Computed values

- Mg substituted for Si at the (113) twin boundary in TiSi$_2$ (C54 structure), 1.4 solute atoms nm⁻², cell setting with a shortest and c longest: DFT-r2SCAN shortest Mg–Si interatomic distance 2.77 Å, shortest Mg–Ti interatomic distance 2.88 Å, net Bader charge of the Mg solute atom 1.57 e, expansion normal to the boundary relative to the clean boundary 0.06 Å